Simulation summary

PdNiGe$_{2}$ (space group Pmc2$_{1}$), (010) facet, thickness t = 6.0 Å
functional: r2SCAN
remark: doubtful: it includes the strain energy of another functional's geometry
surface energy: 1.55 J/m2

Ti$_{6}$MoWC$_{2}$N$_{2}$ (space group C2)
functional: PBE
formation energy: -0.83 eV/atom